LiCd₂GaSeS₃ (space group Cm, No. 8) was studied in r²SCAN-L, where its volume equals 23.5 Å3/atom.
Cd₄ZnSe₄Te (space group Cm, No. 8) was studied in r2SCAN meta-GGA, where its a-axis lattice constant equals 14.33 angstrom, its b-axis lattice constant equals 4.324 angstrom and its lattice parameter c equals 10.61 angstrom.
LiMnF₄ (space group P2₁/c, No. 14) was studied in HSE06 hybrid DFT, where its minimum interatomic distance equals 1.821 angstrom.
La_{Y} (next to 1 C, 2 P and 3 S) in Y₈CP₃S₄ (space group R3̄m, No. 166) (1-in-16 replacement) was studied in HSE06 hybrid DFT, where its mean density of states in a window of roughly ±0.4 eV centred on E_F equals 0.237 states/eV per atom.